First-principles data

| Compound | Case | Functional | Remark | ΔBE(O 1s) relative to the O mean in the defect-free film [eV] |
|---|---|---|---|---|
| low-density a-InGaZnO4 (ρ = 5.53 g/cm³) | O atom (neighbours Ga at 1.82 Å (which has 4 O), Zn at 1.98 Å (5 O), In at 2.14 Å (4 O); 2.4 Å from the defect) at an O vacancy (charge 0; the missing O was bonded to 1 In and 2 Ga; nearest metals Ga at 1.6 Å, In at 1.7 Å, Ga at 2.5 Å, Zn at 3.0 Å and Ga at 3.5 Å) | HSE06 ΔSCF on r2SCAN geometries | not checked against measurements; a learned potential made the glass | -0.10 |